Computed values

Q: What does r²SCAN+SOC give for a neutral Li interstitial in LiAu2 (space group P-3m1) (under +1.2% of biaxial strain in the (0001) plane ({111} on the underlying cubic axes), 27-atom cell, Li-rich) (remark: doubtful: it includes the strain energy of another functional's geometry)?
A: The E_f is 1.09 eV.

Q: What does SevenNet-l3i5+D3(BJ) (machine-learned potential) give for a neutral vacant C site (VC) (site 4 of 8) in trigonal ZrSnC2 (space group P3m1) (48-atom simulation cell, with respect to the elemental phases)?
A: The E_f is 1.38 eV.

Q: What does GGA-PBEsol give for a neutral vacant Sb site (VSb) (next to 3 Ga and 1 In) in trigonal In2GaSb3 (space group P3m1) (24-atom simulation cell, with respect to the elemental phases)?
A: The E_f is 2.30 eV.

Task: estimate the EAM (force field) result for a neutral Ag self-interstitial (Ag_{i}) in dhcp elemental silver (36-atom simulation cell, with respect to the elemental phases).
Answer: E_f 4.12 eV

Q: What does rVV10 give for a neutral vacant P site (VP) in zinc-blende indium(III) phosphide (space group F-43m) (32-atom supercell, In-rich conditions) (remark: doubtful: it includes the strain energy of another functional's geometry)?
A: The E_f is 1.71 eV.

Task: estimate the r²SCAN result for a neutral vacant O site (VO) (site 1 of 2) in monoclinic PdCu2O4 (space group C2/c) (28-atom simulation cell, with respect to the elemental phases) (remark: doubtful: it includes the strain energy of another functional's geometry).
Answer: E_f 1.98 eV

Task: estimate the GGA-PBE result for a neutral vacant Ge site (VGe) in trigonal ordered Ge0.25Si0.75 (space group P3m1) ((0001) biaxial strain ε = -1.5%, 36-atom cell, Si-rich limit).
Answer: E_f 2.97 eV

Q: What does revPBE give for a neutral vacant Au site (VAu) in tetragonal NaAu2 (space group I41/amd) ((001) biaxial strain ε = -0.5%, 24-atom cell, Na-rich limit)?
A: The E_f is 0.49 eV.

Task: estimate the LDA result for a neutral In-on-Li antisite in InLiO (space group P4/mmm) (24-atom cell, from the pure elements).
Answer: E_f 1.56 eV

Task: estimate the GGA-PBEsol result for a neutral O interstitial in InGa2Al3N6 (space group Cm) (36-atom cell, from the pure elements).
Answer: E_f 1.10 eV

Q: What does r²SCAN give for a neutral vacant Te site (VTe) (site 2 of 6) in monoclinic BiSb3Te6 (space group Cm) (30-atom simulation cell, with respect to the elemental phases) (remark: doubtful: it includes the strain energy of another functional's geometry)?
A: The E_f is 1.47 eV.

Q: What does GGA-PBE give for a neutral Si-on-Ge antisite in Ge3Si3N8 (space group R3) (28-atom cell, from the pure elements)?
A: The E_f is -2.46 eV.

Task: estimate the r²SCAN result for a neutral Ca antisite on the Al site (CaAl) in C15 CaAl2 (space group Fd-3m) (24-atom supercell, Al-rich conditions) (remark: doubtful: it includes the strain energy of another functional's geometry).
Answer: E_f 2.81 eV

Q: What does vdW-DF2 give for a neutral vacant Si site (VSi) in tetragonal WGeSi (space group I4mm) (27-atom simulation cell, with respect to the elemental phases) (remark: doubtful: it includes the strain energy of another functional's geometry)?
A: The E_f is 0.09 eV.

Task: estimate the GGA-PBEsol result for a neutral vacant O site (VO) (3-fold site) in tetragonal ordered Zr0.75Ti0.25O2 (space group I-42m) (24-atom simulation cell, with respect to the elemental phases).
Answer: E_f 5.80 eV

Q: What does PET-OMat-S (machine-learned potential) give for a neutral vacant P site (VP) in monoclinic Na4AuCuP2 (space group C2/m) (32-atom simulation cell, with respect to the elemental phases)?
A: The E_f is 2.17 eV.

Q: What does GGA-PBEsol give for a neutral vacant P site (VP) (next to 1 Ga and 3 In) in trigonal In2GaP3 (space group P3m1) (24-atom simulation cell, with respect to the elemental phases) (remark: doubtful)?
A: The E_f is 2.33 eV.

Task: estimate the SCAN result for a neutral vacant In site (VIn) (site 2 of 2) in triclinic InGaAlSb3 (space group P1) (24-atom simulation cell, with respect to the elemental phases) (remark: doubtful: it includes the strain energy of another functional's geometry).
Answer: E_f 2.50 eV

Q: What does GGA-PBEsol give for a neutral O interstitial in Hf2SnGeO8 (space group Immm) (36-atom cell, from the pure elements)?
A: The E_f is 1.38 eV.

Task: estimate the r²SCAN+D3(BJ) result for a neutral vacant S site (VS) (site 4 of 4) in trigonal ordered In0.25Ga0.75S (space group P3m1) (32-atom simulation cell, with respect to the elemental phases).
Answer: E_f 3.57 eV

Task: estimate the LDA result for a neutral interstitial Cu atom (Cu_{i}) in trigonal Sc2Ge2Te5 (space group P-3m1) (36-atom simulation cell, with respect to the elemental phases).
Answer: E_f 0.61 eV

Task: estimate the GGA-PBEsol result for a neutral Sb antisite on the Al site (SbAl) in trigonal In2AlSbAs2 (space group P3m1) (24-atom simulation cell, with respect to the elemental phases) (remark: doubtful).
Answer: E_f 1.56 eV

Q: What does GGA-PBEsol give for a neutral Si antisite on the Ni site (SiNi) in orthorhombic PtNiSi2 (space group Pmc21) (32-atom simulation cell, with respect to the elemental phases)?
A: The E_f is 3.05 eV.

Q: What does GGA-PBE give for a neutral vacant Sn site (VSn) in orthorhombic ordered Sn0.5Ge0.25Si0.25O2 (space group Cmmm) (24-atom simulation cell, with respect to the elemental phases) (remark: doubtful)?
A: The E_f is 9.17 eV.

Q: What does GGA-PBEsol give for a neutral Co interstitial in ZnCo2S4 (space group Fd-3m) (28-atom cell, from the pure elements)?
A: The E_f is 1.39 eV.

Task: estimate the r²SCAN+rVV10 result for a neutral vacant Se site (VSe) (site 4 of 7) in monoclinic ordered Sn0.125Ge0.875S0.125Se0.875 (space group Pm) (32-atom simulation cell, with respect to the elemental phases).
Answer: E_f 1.65 eV

Q: What does optB88-vdW give for a neutral Br self-interstitial (Br_{i}) in monoclinic ordered LiCl0.75Br0.25 (space group C2/m) (+3% equibiaxial strain in (001) ∥ cubic {311}, supercell size: 32 atoms, pure elemental reservoirs) (remark: doubtful: it includes the strain energy of another functional's geometry)?
A: The E_f is 2.34 eV.

Task: estimate the PBE+D3 result for a neutral Ga self-interstitial (Ga_{i}) in rhombohedral lithium gallium sulfide (space group R3m) (28-atom simulation cell, with respect to the elemental phases) (remark: doubtful: it includes the strain energy of another functional's geometry).
Answer: E_f 1.16 eV

Task: estimate the SevenNet-l3i5 (machine-learned potential) result for a neutral vacant O site (VO) (site 3 of 3) in monoclinic ordered Na0.5Li0.5Ta0.5Nb0.5O3 (space group C2) (30-atom simulation cell, with respect to the elemental phases).
Answer: E_f 5.55 eV

Q: What does MACE-MPA-0 (machine-learned potential) give for a neutral Co interstitial in RuCoNi2Si8 (space group P4/mmm) (24-atom cell, from the pure elements)?
A: The E_f is -0.18 eV.

Q: What does PET-OMat-S (machine-learned potential) give for a neutral vacant Cu site (VCu) in orthorhombic AgCuAl (space group Imm2) (27-atom simulation cell, with respect to the elemental phases) (remark: doubtful)?
A: The E_f is 0.36 eV.

Q: What does r²SCAN give for a neutral vacant Al site (VAl) in trigonal Ti3AlN4 (space group P3m1) (32-atom simulation cell, with respect to the elemental phases)?
A: The E_f is 2.42 eV.